Calculated properties

With r2SCAN on PBEsol geometries, we obtain for V randomly substituted for Ir in Ir (Fm-3m, No. 225) (2.9 per 100 lattice sites) a DOS at E_F of 0.85 states/(eV atom).
With PBEsol, we obtain for Sn randomly substituted for Al in RuAl (Pm-3m, No. 221) (6.1 per 100 lattice sites, or 12% of the Al sites) a DOS at E_F of 0.77 states/(eV atom).
With RPBE on rescaled r2SCAN geometries, we obtain for a free-standing 0.61 nm diameter [111] nanowire of TaC (Fm-3m) (20 atoms per repeat, as Ta10C10) a DOS at E_F of 0.695 states/(eV atom).
With r2SCAN on PBEsol geometries, we obtain for S randomly substituted for N in ZrN (Fm-3m, No. 225) (2.9 per 100 lattice sites, or 6% of the N sites) a DOS at E_F of 0.32 states/(eV atom).
With r2SCAN, we obtain for a free-standing (100) nanofilm (thickness 3.06 nm) of RuSi (Pm-3m, No. 221) (21 atomic layers, both faces Si-terminated) a DOS at E_F of 0.250 states/(eV atom).